Calculated properties

Crystal; Case; Method; Isotropic ¹⁷O hyperfine coupling a [MHz]; Axial ¹⁷O hyperfine coupling b (A∥ = a + 2b) [MHz]; Quadrupole coupling eQVzz/h of ¹⁷O [MHz]; Net spin on the atom (in its Voronoi cell) [electrons]
low quartz (SiO₂); complex formed by nitrogen at the oxygen position and hafnium at the silicon position (NO–HfSi), charge +1, spin 1, about C1 symmetry, nucleus: O with 1 Si at 1.62 Å and 1 Hf at 1.91 Å, 2.73 Å from the atom with the most spin; DD-PBE0 on HSE06 geometries; -6.38; -2.86; -2.72; 0.031